First-principles data

## ordered BaN₃Br₀.₅Cl₀.₅ (Pm, no. 6)
mBEEF results
atomic volume: 20.9 Å3/atom

## Ga₂LiRh₄Zn (P4/mmm, no. 123)
DFT (r2SCAN) results
atomic volume: 13.1 Å3/atom

## Cu₃O (P-31m, no. 162)
BEEF-vdW results
atomic volume: 11.5 Å3/atom

## Fe₂SnZr (Fm-3m, no. 225)
PET-MAD-S 1.6 (machine-learned potential) results
atomic volume: 14.9 Å3/atom